First-principles data

## Fe<sub>2</sub>Co<sub>3</sub>Ni<sub>3</sub> (space group P-4m2, No. 115)
r²SCAN results
calculated band gap: 0.0 eV